Calculated properties

ωB97M-V/SMD//B3LYP-D4 gives the second transition state in the aqueous cleavage of the Si-Br bond of Si(SiH3)3-Br (a cluster model of silicon after a halogen's etch) by water (2 further explicit waters, in pure water, associative path; at this point: Si-Br breaks and H transfer) a Si-Br Wiberg bond order (bond to the leaving group) of 0.23, an intrinsic atomic orbital charge on the central Si of 0.37 e and an intrinsic atomic orbital charge on the leaving Br of -0.70 e.
HSE06 (partly with r2SCAN force constants) + T-matrix predicts that an interstitial Fe atom ($\mathrm{Fe_{i}}$) in MgO (Fm$\bar{3}$m, no. 225) (charge state +3, 5 unpaired electrons) (remark: not checked against measurements; the defect's scattering is probably a little low; a charged defect's resonance can depend on the cell's size; leaves out scattering by the defect's spin or reorientation) has a lowest resonant phonon-scattering frequency (sharp or broad, from the scattering phase shifts) of 2.9 THz.
HSE gives the N-P pair ($\mathrm{N_{O}}$–$\mathrm{P_{Si}}$) in hafnon (HfSiO$_4$) (charge -1, spin 1/2, about C1 symmetry, nucleus: O with 1 Si at 1.61 Å and 2 Hf at 2.18 to 2.19 Å, 2.19 Å from the atom with the most spin, the higher in isotropic coupling's size of 2 such) (remark: this charge is never the stable one; the sign means little, as η is near 1) a quadrupole coupling eQVzz/h of ¹⁷O of -2.74 MHz and a field-gradient asymmetry η of 0.98.
HSE06+rVV10 on r2SCAN+rVV10 geometries predicts that one Nb atom on free-standing monolayer 1H-WS2 with a vacancy of one W and all its six S neighbours (where it lands, in a periodic sheet of 74 atoms) has a highest filled level relative to the vacuum (on the atom's side) of -5.99 eV and a lowest empty level relative to the vacuum (on the atom's side) of -5.12 eV.
rev-vdW-DF2//r2SCAN+rVV10 predicts that the etch step *InF + F2(g) → *InF-F + F (on 1 P), where F is shared with In (F2 splitting its F-F bond; once the site has reacted with 1 F2) on (110)-oriented InP with a clean surface (A = 1.47 nm² per surface cell) (remark: not checked against measurements; a barrierless path may exist; a higher saddle may lie on the way; a lower path may exist; the saddle covers only a later part of the step) has an activation barrier (from the start of the path) of 0.13 eV and a transition-state energy (relative to the separated reactants) of -5.63 eV.
HSE06 on r2SCAN+rVV10 geometries gives tetragonal (P42/nmc) Hf$_{0.5}$Zr$_{0.5}$O$_2$ co-doped with 3.12 at.% Y and 3.12 at.% P (cation basis) (zero pressure, one Hf$_{15}$Zr$_{15}$YPO$_{64}$ SQS) (remark: not checked against measurements) a computed band gap (counting any defect levels) of 5.90 eV.
RPBE on r2SCAN geometries predicts that an Au dopant on a B site ($\mathrm{Au_{B}}$) in TiB$_2$ (P6/mmm, no. 191) (remark: not checked against measurements; may not be converged with the cell's size) has a solution energy (against bulk Au and bulk B) of 6.67 eV.
LAK on r2SCAN geometries predicts that crystalline Si$_3$Ge (P-4m2) with 3.8×10²⁰ cm⁻³ of Te impurities at 3.12% Ge-site occupancy (atomically ordered alloy, neutral dopants on a regular lattice, r2SCAN cell of the dopant-free crystal, SOC off) (remark: not checked against measurements) has a dopant scattering potential for electrons (rms matrix element times cell volume, between states 0.57 Å⁻¹ apart and 0.21 eV from the band edge) of 64 eV Å³.
r2SCAN on HSE06 geometries predicts that Si on Ga's site next to a vacancy of Ga in zinc-blende GaP (F-43m) (charge 0, spin 1, about Cs symmetry, nucleus: P with 4 Ga at 2.36 to 2.38 Å, 3.84 Å from the atom with the most spin, mean of 2 alike) (remark: the isotropic part lacks core polarization) has an isotropic ³¹P hyperfine coupling a of 21.9 MHz and an axial ³¹P hyperfine coupling b (A∥ = a + 2b) of 9.19 MHz.
r2SCAN+rVV10 gives an unsupported ($\bar{1}$11) nanosheet comprising 6 cationic layers of m-ZrO$_2$ (P21/c) (with 2 H2O taken up on each face, doped with 1 Ge for Zr per 44 Å² cell, dopants in the second cation layer) (remark: not checked against measurements; sensitive to the arrangement of H; the k-mesh can miss a band edge) an ionisation energy (face near the dopants) of 6.53 eV, an ionisation energy (far face) of 6.52 eV, an electron affinity (face near the dopants) of 2.55 eV, an electron affinity (far face) of 2.54 eV and a computed band gap (counting any surface states) of 3.98 eV.
r2SCAN-D4/SMD//B3LYP-D4 gives the aqueous-phase oxidation of InCl$_2$(H$_2$O)-PH$_2$ (a model cluster for InP) with Br$_2$ at the In-P bond (with 3 more explicit water molecules and 1 mol dm⁻³ etchant, oxidation in more than one step, not the most favourable route found) (remark: this method missed its lab check; rough, as a constrained structure stands in for a saddle; the metal has fewer neighbors than in many solids, so may react far more easily than its film; the metal may hold too few waters; ωB97M-V's barriers on metals are below measured ones) a Gibbs energy barrier at 25 °C (largest rise from the reactants or any minimum reached first) of 22.9 kJ/mol.
harmonic transition-state theory on RPBE//rev-vdW-DF2 gives the reaction H2* + F* → HF* + H* on Ru/Si-terminated CsCl-type RuSi(110) precovered with 15.4 F per nm² (0.97 nm² cell) (remark: the surface itself rearranges; the layer rearranges into a lower form than its reference; an adsorbed state may be short-lived; the layer has a lower arrangement that the search missed; the search may have missed a lower arrangement of the layer; may include a further rebuilding of the surface; the layer is metastable) a log10 of the forward rate constant in s⁻¹ (200 °C, per site at unit coverages) of 12.2, a log10 of the forward rate constant in s⁻¹ (300 °C, per site at unit coverages) of 12.3, a log10 of the forward rate constant in s⁻¹ (400 °C, per site at unit coverages) of 12.4 and a log10 of the backward rate constant in s⁻¹ (300 °C, per site at unit coverages) of -1.0.
r2SCAN+rVV10 gives ZnEt2 adsorbed on Ge(110), with one H on each top Ge atom (molecularly adsorbed at 0.74 per nm²) a shortest nonbonded distance from adsorbate Zn to surface H of 2.70 Å.
r2SCAN+rVV10 predicts that AlN:Ca,Hf (16.7 and 16.7 cat%, respectively), layered hexagonal structure with the layers fixed flat (pinned to the wurtzite polymorph's (0001) surface mesh, biaxial in-plane strain of -1%, cation disorder from a single Al$_{32}$Ca$_8$Hf$_8$N$_{48}$ SQS) has an effective coordination number of Al of 3.4, a mean bond length of Al of 1.842 Å, an effective coordination number of Ca of 4.4, a mean bond length of Ca of 2.213 Å, an effective coordination number of Hf of 4.2 and a mean bond length of Hf of 2.045 Å.
r²SCAN predicts that an unsupported (001) film with a thickness of 4.1 nm, made of TaAs (I4$_1$md, no. 109) (thickness: 28 atomic layers, surfaces: nonequivalent, top termination: Ta, temperature: 300 K, current direction: less conductive in-plane <100>) (remark: not checked against measurements; the relaxation wasn't fully converged; magnetic here, unlike the bulk, perhaps spuriously; its moments are unsure) has a ballistic conductance per width of 7.82 G₀/nm, a ballistic conductance per cross-sectional area of 0.148 ×10¹⁵ S/m², a ratio to the bulk's ballistic conductance per area of 3.62, a ratio to the bulk's conductivity (at the same constant relaxation time) of 2.76 and a share of the ballistic conductance in the majority spin channel of 45 %.
LAK on r2SCAN geometries predicts that a Zn atom (bonded to 4 O and 1 H; to 4 O without the defect; 1.89 Å from the defect) at an O vacancy with one H 2.1 Å away (charge -1; as H on metal; the missing O was bonded to 1 Ga and 2 Zn; the metals nearest to the vacant site are Ga at 1.5 Å, Zn at 1.6 Å, Zn at 1.9 Å, Ga at 3.3 Å and Zn at 3.4 Å) in amorphous indium gallium zinc oxide with an atomic ratio of In:Ga:Zn = 1:1:4 (remark: such values missed their lab check; a learned potential made the glass; it may ionize in a larger cell; metals trap two of the electrons, and in HSE06 such forms are almost never as stable as charge +1) has a quadrupole coupling C_Q of ⁶⁷Zn of 18.3 MHz.
rev-vdW-DF2 gives the band of the C-C stretch of CH bonded to two C and Ru (the lower in wavenumber of 2 such; one mode per cell) at the reacting site after the step O-H* + RuCpEt(CO)2 → O-Ru(C5H5)(CO)2* + C2H6 on Q³ α-cristobalite SiO$_2$(101) surface (4.9 SiOH nm⁻²) (A$_{cell}$ = 1.6 nm²) (remark: the product may have lower forms) a mean length of the stretching bonds of 1.432 Å.
r²SCAN gives Y on Zr's site next to interstitial H in HfZrO4 (Pc) (net spin 1 μB at charge +1 and 0 μB at charge 0, in a metastable form at charge 0) (remark: the same atoms are lower as another defect; one charge would lose its carrier to a band; the host also self-traps holes; from an extrapolated curve; such barriers missed their lab check, and real ones can be far lower) a classical capture barrier from the configuration-coordinate curves (hole capture at charge 0) of 0.24 eV and a Marcus capture barrier (hole capture at charge 0) of 0.25 eV.
HISS predicts that Zn on Al's site near the interface of amorphous Al2O3 on amorphous In3GaZn2O8 (0.3 Å into the amorphous Al2O3 from interface 1, at a site bonded to 4 O) (remark: one site in one model; involves a charge at which the stack's own anions bond to each other; the same calculation in HSE06 missed its lab check) has an effective correlation energy U (charge 0) of 0.58 eV.
HSE predicts that N on O's site next to Sc on Hf's site in HfO2 (Pca21) (charge +3, spin 1/2, on the O site with 3 Hf at a mean 2.10 Å, about C1 symmetry, nucleus: Hf with 6 O at 2.04 to 2.23 Å and 1 N at 2.30 Å, 2.3 Å from the atom with the most spin) (remark: the electron may be partly the host's own; the isotropic part lacks core polarization) has a principal ¹⁷⁷Hf hyperfine value (smallest in size) of -6.59 MHz, a principal ¹⁷⁷Hf hyperfine value (middle in size) of -8.70 MHz and a principal ¹⁷⁷Hf hyperfine value (largest in size) of -9.60 MHz.
r²SCAN gives a Zn atom (bonded to 3 O; to 4 O without the defect; 2.21 Å from the defect) at an O vacancy (charge 0; the missing O was bonded to 1 In and 3 Zn; nearest metals Zn at 1.7 Å, In at 1.8 Å, Zn at 2.1 Å, Zn at 2.2 Å and Zn at 3.2 Å) in amorphous In-Zn oxide (In:Zn = 1:5) (remark: such values missed their lab check; a learned potential made the glass; includes a lasting rearrangement of the glass) a quadrupole coupling C_Q of ⁶⁷Zn of 34.2 MHz and a field-gradient asymmetry η of 0.44.
r²SCAN predicts that the (311) Pt surface (Fm$\bar{3}$m, no. 225) (slab thickness 15.4 Å, relaxed 1×1 surface cell, interlayer spacing at the cut 1.19 Å, Pt at a depth of 2.24 Å from the outermost atom) (remark: a lower, probably false magnetic state was set aside) has an outward displacement from the bulk site of -0.05 Å, a lateral displacement from the bulk site of 0.01 Å, a Bader charge of 0.02 e and a shortest Pt-Pt distance of 2.707 Å.
r2SCAN+rVV10//rev-vdW-DF2 predicts that SiHCl$_2$ on nickel-terminated δ-Ni$_2$Si(100) (axes b < a < c) with a pre-existing PF$_3$ coverage of 2.9 per nm² (lateral cell area: 1.05 nm²) (remark: the same calculation in rev-vdW-DF2 missed its lab check on clean surfaces; the layer rearranges into a higher form than its reference, and a lower one may exist) has a formation energy (against HCl(g), SiH4(g) and H2(g)) of -3.48 eV and a change in adsorption energy from the clean surface (positive if weaker) of 0.28 eV.
RPBE on r2SCAN geometries gives a recoiling B atom in BN (F-43m) (bonded to 4 N, 184-atom cell at 0 K, kicked along [1 1 0.17], 28° from pointing at a bonded neighbour, on a line that passes 0.3 Å from the B atom 2.5 Å ahead, one trajectory after a recoil of 51.4 eV) (remark: not checked against measurements) an energy stored in the relaxed damage of 14.09 eV.